Within r2SCAN+D3(BJ), Mg5S2Se2Te (space group No. 160) is found to have an electron effective mass of 0.25 mₑ. Cs2ScInI4Br2 (space group No. 2) was studied in AM05 (remark: doubtful), where its electron effective mass equals 2.81 mₑ. Within AK13, PtSnSeS2 (space group No. 12) is found to have an electron effective mass of 0.94 mₑ. Mg3PI3 (space group Pm) was studied in PBEsol, where its electron effective mass equals 0.22 mₑ. Within r2SCAN, Ba4MgTe5 (space group R-3m) is found to have an electron effective mass of 0.40 mₑ. Within r2SCAN+rVV10, SrAlGaPo4 (space group No. 23) is found to have an electron effective mass of 0.21 mₑ. AgGa3As2Se2 (space group No. 115) was studied in r2SCAN, where its electron effective mass equals 0.06 mₑ. Within LDA, Fr2K2OI2 (space group No. 139) is found to have an electron effective mass of 0.28 mₑ.